DFT results

HISS gives orthorhombic Ba₂AgO₃ (Immm) a bulk modulus B_0 of 91 GPa.
PBEsol predicts that Sc6Pd2GaSn3 (I4mm) has a bulk modulus B_0 of 85 GPa.
r2SCAN predicts that orthorhombic BaGaAlSeS₃ (Aem2) has a bulk modulus B_0 of 33 GPa.
SOGGA gives cubic Lu₄SeS₃ (Pm3̄m) a bulk modulus B_0 of 111 GPa.
PET-OMAD-S (machine-learned potential) predicts that cubic TaNb₃C₄ (Pm3̄m) has a bulk modulus B_0 of 278 GPa.
PBEsol gives CaAg3Ga3 (P21/m) a bulk modulus B_0 of 74 GPa.
PBEsol predicts that cubic Sr₆ZrO₈ (Fm3̄m) has a bulk modulus B_0 of 93 GPa.
PBEsol predicts that cubic TiMnRuAl (F4̄3m) has a bulk modulus B_0 of 194 GPa.
SevenNet-l3i5 (machine-learned potential) predicts that YAu5 (F-43m) has a bulk modulus B_0 of 122 GPa.
PET-OMat-S (machine-learned potential) gives Ag2Al2Se3S (C2) a bulk modulus B_0 of 54 GPa.
r2SCAN predicts that Ca2NiC2 (P-3m1) has a bulk modulus B_0 of 79 GPa.
PBEsol gives monoclinic Ba₂Ir₃O₈ (C2/m) a bulk modulus B_0 of 122 GPa.
PBEsol predicts that Cd4HgS4Te (Cm) has a bulk modulus B_0 of 56 GPa.
PET-MAD-S 1.6 (machine-learned potential) gives triclinic TaNb₂MoAs₄ (P1) a bulk modulus B_0 of 159 GPa.
SevenNet-l3i5 (machine-learned potential) gives orthorhombic ZrTi₅Ge₃ (Amm2) a bulk modulus B_0 of 122 GPa.
PBEsol gives Mg4Sc5Ni (P4/mmm) a bulk modulus B_0 of 56 GPa.